At the PET-OMat-S (machine-learned potential) level, CaTaIr in P4/nmm, No. 129 shows an elastic constant C44 of 20.99 GPa, a Poisson's ratio (Hill average) of 0.342, a longitudinal speed of sound in a polycrystal of 3.544 km/s, a transverse speed of sound in a polycrystal of 1.737 km/s and an elastic Debye temperature of 202.2 K.
According to r2SCAN meta-GGA, K4GaB3C4 in Imm2, No. 44 has a mean distance from Ga to its 3 nearest neighbours of 1.887 Å.
According to rSCAN, RuRh3 in Pmmm, No. 47 (remark: doubtful: it includes the strain energy of another functional's geometry) has a formation energy of 0.01 eV/atom.
According to DFT-LDA, V3Pd2 in I4/mmm, No. 139 has a density of states within about 0.2 eV of the Fermi level of 0.888 states/eV per atom.